First-principles data

When the reaction La-O + H2O → La-OH + H-O of one molecule with one La-O bond in La2Hf2O7 with an amorphous structure (at one 2.42 Å bond picked for a low transition state, with the attacked La bonded to 6 O, and the leaving O to 1 Hf and 2 La at angles of 104° and 131° to the bond, with the molecule beside it, before it reacts) is calculated with r2SCAN+rVV10 (remark: a learned potential made the glass; other bonds change too), the distance from the attacked La to the leaving O is 2.53 Å, the distance from the attacked La to the molecule's O is 2.94 Å, the distance from the molecule's O to the transferred H is 1.02 Å and the distance from the leaving O to the transferred H is 1.61 Å.